Computed values

## PbGe₁₂Si₃ (P3m1)
GFN1-xTB (tight binding) results
C33: 120.2 GPa
C44: 23.83 GPa
Voigt-Reuss-Hill Poisson ratio ν_VRH: 0.314
longitudinal sound velocity vl (polycrystalline): 4.615 km s⁻¹
transverse sound velocity vt of the polycrystalline aggregate: 2.403 km s⁻¹
θD from the mean sound velocity: 274.7 K